crystal  symmetry  case  method  remark  result
TiS  P6_3/mmc  -2.4% uniaxial strain along [1-100]  vdW-DF2  -  lowest optical phonon at the zone centre (negative if imaginary) 204.7 cm⁻¹
W2N  P6_3/mmc  +4.5% biaxial strain in the (10-10) plane  BEEF-vdW  -  lowest optical phonon at the zone centre (negative if imaginary) 45.14 cm⁻¹
HgSrCs2Cl6  Fm-3m  -  PET-MAD-S 1.6+D3(BJ) (machine-learned potential)  -  lowest optical phonon at the zone centre (negative if imaginary) -60.47 cm⁻¹
ordered Mg0.25Cd0.75Se0.25Te0.75  Pmm2  +1% uniaxial strain along [010]  GGA-PBEsol  -  lowest optical phonon at the zone centre (negative if imaginary) 31.89 cm⁻¹
AlIn5N3P3  P3m1  +1.8% shear strain between [0001] and [1-100]  PET-OMat-S (machine-learned potential)  -  lowest optical phonon at the zone centre (negative if imaginary) 34.16 cm⁻¹
monoclinic Ag2CO3  -  +0.75% biaxial strain in the (010) plane  GGA-PBEsol  -  lowest optical phonon at the zone centre (negative if imaginary) 15.96 cm⁻¹
Sn3AsO4F3  R3  -  SevenNet-0 (machine-learned potential)  -  lowest optical phonon at the zone centre (negative if imaginary) 49.01 cm⁻¹
Mg2Ba2As2O  I4/mmm  -  r²SCAN  -  lowest optical phonon at the zone centre (negative if imaginary) 69.37 cm⁻¹
NbCsCl6  R-3  at 4 GPa  GGA-PBEsol  -  lowest optical phonon at the zone centre (negative if imaginary) 71.52 cm⁻¹
NiPt2CoSi2  R3m  +1.5% biaxial strain in the (0001) plane, other dimensions held  GGA-PBEsol  -  lowest optical phonon at the zone centre (negative if imaginary) 99.50 cm⁻¹
Al3CuPt2  P-3m1  -  PET-OMat-S (machine-learned potential)  -  lowest optical phonon at the zone centre (negative if imaginary) 42.35 cm⁻¹
CuNb2  P2_1/m  on the lattice of V2Cu  r²SCAN  -  lowest optical phonon at the zone centre (negative if imaginary) 119.5 cm⁻¹
Mg2Sc2Ni  I4/mmm  +1% biaxial strain in the (001) plane  MACE-MPA-0 (machine-learned potential)  -  lowest optical phonon at the zone centre (negative if imaginary) 95.37 cm⁻¹
ordered Ga0.25Sc0.25In0.5N  Cmmm  -  MACE-MPA-0 (machine-learned potential)  -  lowest optical phonon at the zone centre (negative if imaginary) -53.65 cm⁻¹
ordered Sn0.5Ge0.5  Pmm2  -  r²SCAN  metallic, and in good metals electrons carry most of the heat; the lattice part leaves out scattering by electrons, so may be too high  lowest optical phonon at the zone centre (negative if imaginary) 43.97 cm⁻¹; mean lattice thermal conductivity at 300 K 19.28 W/(m K); mean lattice thermal conductivity at 300 K with a single isotope of each element 20.63 W/(m K)
ordered Ga0.5Al1.5NAs  Cmm2  -  r²SCAN  -  lowest optical phonon at the zone centre (negative if imaginary) 115.6 cm⁻¹
YScPt  P4/nmm  -  PET-OMat-S (machine-learned potential)  -  lowest optical phonon at the zone centre (negative if imaginary) 45.24 cm⁻¹
AuAgCl4  C2/c  +2% biaxial strain in the (001) plane, other dimensions held  PET-OMAD-S+D3(BJ) (machine-learned potential)  -  lowest optical phonon at the zone centre (negative if imaginary) 26.95 cm⁻¹
PtNb  P4/mmm  on the lattice of NbRh  PET-OMat-S (machine-learned potential)  -  lowest optical phonon at the zone centre (negative if imaginary) 155.8 cm⁻¹
Ta3Nb3As3Sb2P  C2  at 6 GPa  r²SCAN  -  lowest optical phonon at the zone centre (negative if imaginary) 86.15 cm⁻¹
BeZnTe2  P3m1  -  GGA-PBEsol  -  lowest optical phonon at the zone centre (negative if imaginary) 51.04 cm⁻¹; mean electronic relative permittivity 8.155; long-wavelength refractive index (mean over directions) 2.856
PtAl3  Pm-3m  -  MACE-MPA-0 (machine-learned potential)  -  lowest optical phonon at the zone centre (negative if imaginary) 84.19 cm⁻¹
TiNa2TeO6  R3  -2.4% biaxial strain in the (0001) plane  r²SCAN  -  lowest optical phonon at the zone centre (negative if imaginary) 164.3 cm⁻¹
AuNbTiMn  P4mm  -  r²SCAN  -  lowest optical phonon at the zone centre (negative if imaginary) 113.7 cm⁻¹
NaHSe  Amm2  -  rev-vdW-DF2  -  lowest optical phonon at the zone centre (negative if imaginary) 27.98 cm⁻¹
RhBa2  Fm-3m  on the lattice of Sr2Rh  optPBE-vdW  -  lowest optical phonon at the zone centre (negative if imaginary) 90.53 cm⁻¹
ordered Mg0.5Zn0.25Cd0.25Se  I-4  -  MACE-MPA-0 (machine-learned potential)  -  lowest optical phonon at the zone centre (negative if imaginary) 59.63 cm⁻¹
AgCuHgGeTe4  I-4  -  GGA-PBEsol  -  lowest optical phonon at the zone centre (negative if imaginary) 28.40 cm⁻¹
TaZr2C2N  I4/mmm  -  GGA-PBEsol  -  lowest optical phonon at the zone centre (negative if imaginary) 147.8 cm⁻¹
D03 GaFe3  -  +2.25% shear strain between [001] and [110]  GGA-PBEsol  -  lowest optical phonon at the zone centre (negative if imaginary) 203.9 cm⁻¹
ZrNi2Ag3  P6/mmm  on the lattice of ZrNi2Zn3  PET-OMat-S (machine-learned potential)  -  lowest optical phonon at the zone centre (negative if imaginary) -105.2 cm⁻¹
ilmenite-type SnCaO3  -  -3% uniaxial strain along [11-20], other dimensions held  HSE06  -  lowest optical phonon at the zone centre (negative if imaginary) 161.2 cm⁻¹